Calculated properties

HISS run on oxygen interstitial (O_i) in amorphous Ga-Zn oxide with Ga:Zn = 5:1, at a site where it rests at charge 0 as a peroxide ion, with O bonded to Ga at 1.90 Å, Ga at 2.23 Å, Zn at 2.36 Å, and O bonded to Ga at 1.96 Å, Ga at 2.08 Å, Fermi level at the conduction band minimum, against ½O2 (remark: a learned potential made the glass; not checked against measurements, and a related check on crystals missed; one site in one model; a lower form exists) finished: charged-state formation energy (q = -2) = -3.39 eV
rev-vdW-DF2 run on β-Si3N4(0001) surface terminated with 6.0 NH2 and 6.0 NH per nm², band of the wag of NH2 bonded to Hf and Si (the lower in wavenumber of 2 such; one mode per cell) at the reacting site after the step N-H* + N-Hf(NH2)3* → (N)2Hf(NH2)2* + NH3 (earlier: HfCl4 binds at N-H and loses Cl as HCl, then NH3 replaces the grafted group's Cl with NH2, releasing HCl (three times)), 1.5 nm² cell (remark: not checked against measurements; the product may have lower forms; less sure, as it couples to atoms that were held) finished: IR intensity per cell with the field normal to the surface = 18 km/mol
DD-PBE0 on HSE06 geometries run on wurtzite ZnO (P63mc), S on O's site next to S on O's site, charge +1, spin 1/2, about Cs symmetry, nucleus: Zn with 3 O at 1.94 to 1.95 Å and 1 S at 2.28 Å, 2.28 Å from the atom with the most spin, mean of 2 alike (remark: this charge is never the stable one; the isotropic part lacks core polarization) finished: ⁶⁷Zn isotropic hyperfine interaction A_iso = -6.36 MHz, axial hyperfine parameter b(⁶⁷Zn) (where A∥ = a + 2b) = -0.58 MHz
r²SCAN molecular dynamics run on (001)-oriented fluorinated monoclinic HfO2 with 7.6 bridging F per nm², then modified by 0.9 exchanges per nm² of O for 2 F, recoil ejection of HfF3 from the surface, kick along the outward normal to the group HfF3 as a whole with ligands that it shared with its neighbours, which has 4 Hf-O and 3 F-Hf bonds to the surface and whose Hf lies 2.30 Å below the highest atom, 1.06 nm² cell at 0 K, one trajectory after a recoil of 23.94 eV, the departing fragment being the kicked atoms with any ligands that hung on them, less any that have broken away (remark: may be off, as the trajectory didn't conserve energy well) finished: total on-site magnetic moment of the departing fragment's atoms at 13.29 fs = 0.00 Bohr magnetons, total on-site magnetic moment of the departing fragment's atoms at 26.16 fs = 0.00 Bohr magnetons, total on-site magnetic moment of the departing fragment's atoms at 39.89 fs = 0.00 Bohr magnetons, total on-site magnetic moment of the departing fragment's atoms at 54.9 fs = 0.00 Bohr magnetons, total on-site magnetic moment of the departing fragment's atoms at 72.59 fs = 0.00 Bohr magnetons, total on-site magnetic moment of the departing fragment's atoms at 90.39 fs = 0.00 Bohr magnetons
BEEF-vdW on rev-vdW-DF2 geometries run on bare RuAl(110), ordered monolayer of the thiol C6H6S (R-SH → RS* + ½ H2, R = phenyl), 3.99 molecules per nm², 2 per cell (remark: not checked against measurements; r2SCAN+rVV10's magnetism here may be an artefact) finished: φ (uncoated substrate) = 4.91 eV
DFT-PBEsol run on (101) surface of α-cristobalite SiO2 with 4.9 Q³ silanols/nm², band of the symmetric C-H stretch of CH3 bonded to N (one mode per cell) at the reacting site before the step O-Hf(NEtMe)(OH)2* + H2O → O-Hf(OH)3* + HNEtMe (earlier: Hf(NEtMe)4 binds at O-H and loses NEtMe as HNEtMe, then H2O replaces the grafted group's NEtMe with OH, releasing HNEtMe (twice)), 1.6 nm² cell (remark: not checked against measurements) finished: IR intensity per cell with the field normal to the surface = 4.5 km/mol
PBEsol (partly with r²SCAN force constants) + T-matrix and Boltzmann transport run on indium gallium zinc oxide (ZnInGaO4) (R3m), tin-on-indium substitution, ordered model, charge +1, no free-carrier scattering, 1e20 defects/cm³ (remark: the same calculation in r2SCAN missed its lab check on dopants that give free carriers; the defect's scattering is probably a little low; the real, disordered material conducts heat much less well) finished: mean phonon-defect scattering rate at 1 THz (force-constant perturbation only) = 0.051 ns⁻¹, mean phonon-defect scattering rate at 1.5 THz (force-constant perturbation only) = 0.22 ns⁻¹, mean phonon-defect scattering rate at 4 THz (force-constant perturbation only) = 17 ns⁻¹
HSE06 ΔSCF on r²SCAN geometries run on rutile germanium dioxide, pair made of a silicon-on-germanium substitution and an arsenic-on-germanium substitution, charge +1, atom: Si with 6 O at 1.79 to 1.93 Å, part of the defect (remark: such values missed their lab check; the frozen core may make Si's shifts 10 to 20% too large) finished: Si 2p binding energy minus that of silicon substituting for germanium in charge state 0 = 0.33 eV